Simulation summary

Sn3CaBaO8 in Cm, No. 8 by HSE06 -> calculated lowest direct band-gap energy E_dir 4.338 eV
In2Al2P3As in P-4m2, on the lattice of In2Ga2P3As by HSE12s -> calculated lowest direct band-gap energy E_dir 1.892 eV